First-principles data

SnPb3O4 [I4mm] was studied in SevenNet-0 (machine-learned potential) (remark: doubtful: it includes the strain energy of another functional's geometry), where its energy of formation equals -1.21 eV per atom.